{"formula": "ordered Hf0.5Zr1.5N", "sg": "P-3m1", "xc": "DFT (PBEsol)", "density [g/cm³]": 8.43, "decomposition energy (negative if stable) [meV/atom]": 46, "density of states at the Fermi energy [per eV per atom]": 1.02}